Calculated properties

Task: estimate the HSE06@PBE result for Al4PAs2Sb (Pm) (-2.25% biaxial strain in the (010) plane).
Answer: calculated smallest direct gap 1.431 eV

Q: What does PET-OMat-S (machine-learned potential) give for tetragonal TaW2 (I4/mmm, tetragonal)?
A: The formation energy is -0.11 eV/atom.

Q: What does DFT-PBE give for tetragonal B2FeNi (I-4m2, tetragonal) ((001) biaxial strain, ε = -3.6%)?
A: The volume is 7.7 Å³/atom.

Q: What does SevenNet-0 (machine-learned potential) give for cubic O6SnSr2Ti (Fm-3m, cubic)?
A: The volume is 13.1 Å³/atom.

Task: estimate the DFT-r2SCAN result for cubic Br6K2Se (Fm-3m, cubic) (+2% strain along the [111] axis, no transverse cell relaxation).
Answer: energy relative to the unstrained cell 0.921 meV/atom and uniaxial stress, positive in tension 0.511 GPa

Task: estimate the DFT-PBEsol result for hexagonal KLaO2 (P63/mmc, hexagonal).
Answer: formation energy -2.52 eV/atom

Q: What does DFT-PBEsol give for trigonal Hf2O9SnSr3 (P-3m1, trigonal) (+1.6% (0001) biaxial strain, out-of-plane dimension fixed)?
A: The mean distance to the nearest neighbour is 2.230 Å, the shortest distance from Hf to its first shell of neighbours is 2.062 Å and the longest distance from Hf to its first shell of neighbours is 2.066 Å.

Q: What does rVV10 give for trigonal C3PbSi3Sn (P3m1, trigonal) (under +4.5% shear between [1-100] and [0001])?
A: The calculated band gap is 0.00 eV.